Simulation summary

crystal  symmetry  system  theory  remark  density of states within about 0.4 eV of the Fermi level [states/eV per atom]
CoCu6Al7  P2/m  (001) biaxial strain, ε = +1.5%  DFT-PBEsol  doubtful: the k-mesh, or the interpolation on it, may be too coarse  0.270
gamma-Au9In4  -  (001) biaxial strain, ε = -1.5%  WC  -  0.227